Simulation summary

Compound  System  Method  Remark  ²H NMR quadrupolar coupling parameter C_Q [MHz]  Asymmetry parameter of the nuclear quadrupole interaction
low-density non-crystalline InGaZnO$_4$ (mass density 5.53 g/cm³)  H atom (neighbours In at 1.88 Å (which has 4 O), In at 1.92 Å (4 O); nearest O at 2.74 and 2.82 Å) at an O vacancy holding one H (charge +1; as H on metal; the missing O was bonded to 2 In and 1 Ga; nearest metals In at 2.0 Å, In at 2.2 Å, Ga at 2.9 Å, Ga at 3.1 Å and Zn at 3.2 Å)  r2SCAN  such values missed their lab check, which had only other elements; a learned potential made the glass  0.048  0.43